Calculated properties

Q: What does hybrid DFT (HSE06) give for the argon interstitial in Dy₂O₃ in Ia-3 (remark: this charge state isn't settled)?
A: The distance from the Ar atom to its nearest neighbour, O (charge +3) is 2.54 Å, the distance from the Ar atom to its nearest neighbour, O (charge 0) is 2.55 Å and the distance from the Ar atom to its nearest neighbour, O (charge -1) is 2.52 Å.

Q: What does PBEsol ΔSCF on HSE06 geometries give for a Ga atom (bonded to 5 O at 1.88 to 2.05 Å; 3.1 Å from the defect's centre; 3.5 Å into the amorphous In3GaZn2O8 from the interface) at an O vacancy with added 2 H (charge +4; 2.1 Å into the amorphous In3GaZn2O8 from the interface) in a stack of amorphous HfO₂ film on amorphous In₃GaZn₂O₈ (remark: atoms' shifts narrowly missed their lab check; one small model of the interface; includes a wider rearrangement of the stack; the passivant doesn't stay bonded at the defect)?
A: The core-level Ga 2p binding-energy shift (relative to the mean line inside the amorphous In3GaZn2O8 without the defect) is 0.81 eV, the initial-state part of the Ga 2p shift (relative to the mean line inside the amorphous In3GaZn2O8 without the defect) is 0.79 eV and the final-state (screening) part of the Ga 2p shift (relative to the mean line inside the amorphous In3GaZn2O8 without the defect) is 0.02 eV.

Q: What does HSE06 ΔSCF on r²SCAN+rVV10 geometries give for an O atom (in C2H3Cl2HfO2; bonded to C and Hf; one of 2 alike) of the adsorbed product of the step O-HfCl3* + AcOH → O-HfCl2(OAc)* + HCl (earlier: HfCl4 binds at O-H and loses Cl as HCl) on α-cristobalite SiO₂(101) surface with 4.9 single silanol groups per nm² (surface coverage 0.61 nm⁻²) (remark: not checked against measurements; the product may have lower forms)?
A: The core-level O 1s binding-energy shift (relative to O bonded to C in gaseous AcOH) is 0.03 eV.

Q: What does ωB97M-V/SMD//B3LYP-D4 with no outer waters give for the aqueous conversion of [Fe(C3H4N2)2(OH)(H2O)3]²⁺ (octahedral, sextet, ligand bound by 2 ring N, protonated at ring N ×2) to [Fe(C3H4N2)2(OH)(H2O)2]²⁺ (trigonal bipyramidal, sextet, ligand bound by 2 ring N, protonated at ring N ×2) (balanced by liquid water; ligand, in any protonation state: pyrazole) (remark: not checked against measurements)?
A: The standard Gibbs energy change at 25 °C is 25.1 kJ/mol.

Q: What does optB86b-vdW give for a bilayer of HfSSe (Se-Hf-S from the bottom) on HfS2 in AbC AcB stacking (sites lettered from the bottom, anions in capitals, strained to a common lattice) (remark: not checked against measurements)?
A: The electrostatic potential step (vacuum above minus below) is 52.3 mV, the interlayer shear mode of rigid layers is 13.3 cm-1 and the interlayer breathing mode of rigid layers is 30.2 cm-1.

Q: What does transition-state theory on RPBE with PBEsol's prefactor give for an isolated Nb adatom at a close-packed step edge of Ta(110) (remark: the same calculation in r2SCAN+rVV10 missed its lab check on barriers)?
A: The rate per path of hopping on the terrace (25 °C) is 220000 s⁻¹, the rate per path of hopping on the terrace (100 °C) is 5.5e+06 s⁻¹, the rate per path of hopping on the terrace (250 °C) is 2.2e+08 s⁻¹ and the rate per path of hopping on the terrace (400 °C) is 1.6e+09 s⁻¹.

Q: What does ωB97M-V//ωB97X-D3(BJ) give for the gas-phase dissociation Ni(CO)2(NCMe)⁺ (rearranged) → Ni(CO)2 + MeCN⁺ (NCMe: acetonitrile) (remark: not checked against measurements; unsure, as CCSD(T) disagrees; the double hybrid and the other functionals disagree)?
A: The dissociation energy at 0 K is 6.59 eV.

Q: What does DFT (r2SCAN) give for vacancy-assisted potassium migration in Ir in Fm-3m (substitutional on the Ir site, paired with V_Ir)?
A: The Bader charge of K (in the lowest state) is 0.58 e, the magnetic moment of K (in the lowest state) is 0 μB, the relaxation volume (in the lowest state) is 2.7 Å³ and the shortest K-Ir distance (in the lowest state) is 2.64 Å.

Q: What does hybrid DFT (HSE06) give for an indium-site vacancy adjacent to a substitutional gallium impurity at the indium site in bixbyite In₂O₃ in Ia-3 (first In site 6-coordinate by O, mean 2.19 Å, second In site 6-coordinate by O, mean 2.19 Å, spin-only moments 1 μB (charge 0) and 0 μB (charge -1)) (remark: a lower electronic state was found; the host also self-traps holes; such values missed their lab check)?
A: The emission width at 0 K (hole capture at charge -1) is 0.49 eV.

Task: estimate the PBEsol ΔSCF on r²SCAN+rVV10 geometries result for a C atom (bonded to H, 2 C and Ru, and to Cu of the surface) of intact adsorbed Ru(EtCp)2 on bare Cu(100) (coverage 0.99 per nm²) (remark: its lab check passed, but had no case like this; partly dissociated, with a bond stretched by over 18%).
Answer: core-level C 1s binding energy (from the Fermi level, calibrated to one measured line) 284.50 eV

Q: What does HSE06 ΔSCF on r²SCAN+rVV10 geometries give for an N atom (in C12H29N3Ta; bonded to 2 C and Ta; one of 2 alike) of the adsorbed product of the step N-H* + Ta(NtBu)(NEt2)3 → N-Ta(NtBu)(NEt2)2* + HNEt2 on Si₃N₄(0001) (β phase, NH₂: 6.0 nm⁻², NH: 6.0 nm⁻²) (surface coverage 0.67 nm⁻²) (remark: not checked against measurements; the product may have lower forms)?
A: The core-level N 1s binding-energy shift (relative to N bonded to 2 C and Ta in gaseous Ta(NtBu)(NEt2)3) is -0.78 eV.

Task: estimate the HSE06 on r²SCAN geometries result for an O atom (bonded to 2 In and 2 Zn; 2.91 Å from the defect) at an O vacancy holding two H (charge +2; as one H on metal and a hydroxyl; the missing O was bonded to 2 In and 2 Zn; nearest metals In at 1.9 Å, Zn at 2.1 Å, Zn at 2.2 Å, Ga at 3.1 Å and In at 3.2 Å) in amorphous InGaZnO_x (In/Ga/Zn molar ratio 1/1/4) (remark: such values missed their lab check; a learned potential made the glass).
Answer: quadrupole coupling C_Q of ¹⁷O 3.49 MHz

Q: What does hybrid DFT (HSE06) give for Ag on Hf's site in monoclinic HfO2 in P21/c (charge +2, spin 1/2, about C1 symmetry, nucleus: Ag with 6 O at 1.95 to 2.10 Å, part of the defect, 2.84 Å from the atom with the most spin) (remark: transition-metal guests' couplings missed their lab check)?
A: The isotropic ¹⁰⁷Ag hyperfine coupling a is 3.64 MHz and the axial ¹⁰⁷Ag hyperfine coupling b (A∥ = a + 2b) is 0.21 MHz.

Task: estimate the r²SCAN+rVV10 result for a 2-atom W cluster on bare Si0.5Ge0.5(100), with buckled dimers (p(2×2)) (lowest form found, including any reaction with the surface) (remark: this method missed its lab check; it reacts with the surface, and a lower structure may well be missing).
Answer: energy per atom relative to the bulk metal 2.24 eV and binding energy per atom against free atoms (positive if bound) 6.12 eV

Q: What does r²SCAN + Kubo-Greenwood on PBEsol geometries give for amorphous Co₅₀Ti₅₀ (a-Co₅₀Ti₅₀) (quenched from the melt, spins initialised parallel, no thermal vibrations, 1/ρ = 1/ρ↑ + 1/ρ↓) (remark: the same calculation in PBEsol missed its lab check on glasses; spin mixing could raise it; some moments ended antiparallel, which may not be the lowest order; this functional tends to overestimate metals' moments; a learned potential made the glass)?
A: The residual resistivity is 202 μΩ cm.

Q: What does DFT (r2SCAN) give for an In atom (bonded to 6 O; 3.83 Å from the defect) at interstitial H (charge -1; as a hydroxyl; nearest metals Zn at 2.1 Å, Zn at 2.4 Å, In at 2.7 Å, In at 2.8 Å and In at 2.9 Å) in amorphous In-Zn oxide (In:Zn = 2:1) (remark: such values missed their lab check, which had only other elements; a learned potential made the glass; it may ionize in a larger cell; metals trap two of the electrons, and in HSE06 such forms are almost never as stable as charge +1)?
A: The quadrupole coupling C_Q of ¹¹⁵In is 123 MHz and the field-gradient asymmetry η is 0.80.

Q: What does DFT (r2SCAN) give for a substitutional beryllium impurity at the niobium site in NbB₂ in P6/mmm (remark: not checked against measurements; the ideal crystal is unstable in this method)?
A: The solution energy (against bulk Be and bulk Nb) is 2.43 eV.

Q: What does hybrid DFT (HSE06) give for a Si monovacancy near the interface between Si₂N₂O and Si(001) (4-fold Si-coordinated site in Si, 3.5 Å away from interface 1, E_F = E_V(Si), μ from elemental Si) (remark: one site in one model; not checked against measurements)?
A: The formation energy (charge -2) is 6.15 eV and the formation energy (charge -3) is 7.68 eV.

Q: What does G0W0@r²SCAN + r²SCAN relaxation energies give for a substitutional palladium impurity at the germanium site in quartz-type GeO₂ (remark: less sure for a partly filled d or f shell; the host's gap may be too narrow; not converged with the cell's size; not checked against measurements)?
A: The transition level above valence band (-1/-2) is 5.55 eV.

Task: estimate the optB88-vdW//rev-vdW-DF2 result for RuOF4 adsorbed on Ru(0001) precovered with 11.8 H per nm² (1.02 nm² cell) (remark: the same calculation in rev-vdW-DF2 missed its lab check on clean surfaces).
Answer: adsorption energy (negative if bound) -3.12 eV and change in adsorption energy from the clean surface (positive if weaker) 1.57 eV

Q: What does DFT (PBEsol) give for perovskite SrZrO₃ with 2 La substituting for Sr and 1 Sr vacancy per 8 formula units (most favorable arrangement found, cell and ions relaxed, space group Pm, pseudo-cubic axes with a ≤ b ≤ c, monodomain fixed-strain response at 0 K) (remark: the same calculation in r2SCAN+rVV10 missed its lab check; the cell is polar, so this may be a frozen ferroelectric's response)?
A: The mean static permittivity is 35.2, the static permittivity along a is 36.7, the static permittivity along b is 38.6 and the static permittivity along c is 30.2.

Task: estimate the RPBE result for Ag at the Σ11 (113)[1-10] STGB in bcc Mo (solute concentration at the boundary of 1 atom/0.99 nm²) (remark: only its sign in r2SCAN was checked against measurements).
Answer: Rice-Wang change in the work of separation per solute atom (negative if embrittling) (solute left where the cleavage finds it) -0.80 eV

Task: estimate the r²SCAN + T-matrix result for a substitutional rhenium dopant in cubic diamond (C) (charge state -1) (remark: not checked against measurements).
Answer: lowest resonant phonon-scattering frequency (sharp or broad, from the scattering phase shifts) 5.0 THz

Q: What does DFT (LDA) give for zirconium-doped wurtzite Al₀.₇₅Sc₀.₂₅N (6.25% of the cation sites) with 2.08% compensating cation vacancies ((0001) film with ε_xx = ε_yy = -1% in the film plane, one Al₃₂Sc₁₂Zr₃N₄₈ SQS supercell, all dipoles reversed together via the layered hexagonal structure) (remark: the same calculation in r2SCAN+rVV10 missed its lab check; real films switch at far lower fields)?
A: The intrinsic coercive field from the path's steepest slope (forward) is 21.2 MV/cm and the intrinsic coercive field from the path's steepest slope (backward) is 20.7 MV/cm.